Q: What does DFT (LDA) give for a Mg4NbRh5(110) slab [P4/mmm] (8.8 Å film)?
A: The electron work function is 4.30 eV.

Q: What does r²SCAN+SOC give for a RbKN4(010) slab [C2/m] (6.7 Å film)?
A: The electron work function is 1.19 eV.